- wurtzite GaN (space group P63mc), Ca on Ga's site next to Ca on Ga's site, charge -1, spin 1/2, about Cs symmetry, nucleus: N with 2 Ga at 1.91 Å and 2 Ca at 2.24 to 2.29 Å, with the most spin: r2SCAN on HSE06 geometries (remark: in a test radical the isotropic part was over 25% off the all-electron value) ¹⁴N isotropic hyperfine coupling constant 44.8 MHz, axial part b of the ¹⁴N hyperfine interaction (A∥ = a_iso + 2b) 35.6 MHz
- h-BN (space group #194), Al_B defect, at the measured lattice, charge -1, spin 1/2, about Cs symmetry, nucleus: N with 2 B at 1.41 Å and 1 Al at 1.78 Å, 3.63 Å from the atom with the most spin, mean of 2 alike: r2SCAN on HSE06 geometries (remark: this charge is never the stable one; in a test radical the isotropic part was over 25% off the all-electron value) ¹⁴N isotropic hyperfine coupling constant 3.69 MHz, axial part b of the ¹⁴N hyperfine interaction (A∥ = a_iso + 2b) 0.53 MHz
- wurtzite AlN, Sc_Al–V_Al, charge -2, spin 1/2, about C1 symmetry, nucleus: N with 4 Al at 1.88 to 1.90 Å, 2.89 Å from the atom with the most spin: DFT-HSE06 ¹⁴N isotropic hyperfine coupling constant 4.01 MHz, axial part b of the ¹⁴N hyperfine interaction (A∥ = a_iso + 2b) 1.91 MHz, ¹⁴N nuclear quadrupole coupling constant 0.05 MHz, spin-up minus spin-down electron count in the atom's Voronoi cell 0.032 electrons, s contribution to the site's PAW-sphere spin magnetisation 0.002 electrons, atomic p spin population ρ_p (PAW sphere) 0.023 electrons
- β-Si3N4 (space group P63/m), Tc on Si's site, charge -2, spin 1/2, about C1 symmetry, nucleus: N with 2 Si at 1.64 to 1.65 Å and 1 Tc at 1.96 Å, 1.96 Å from the atom with the most spin: DFT-HSE06 ¹⁴N isotropic hyperfine coupling constant 4.71 MHz, axial part b of the ¹⁴N hyperfine interaction (A∥ = a_iso + 2b) 2.64 MHz, ¹⁴N nuclear quadrupole coupling constant 0.89 MHz, EFG asymmetry parameter η 0.64, spin-up minus spin-down electron count in the atom's Voronoi cell 0.051 electrons, s contribution to the site's PAW-sphere spin magnetisation 0.002 electrons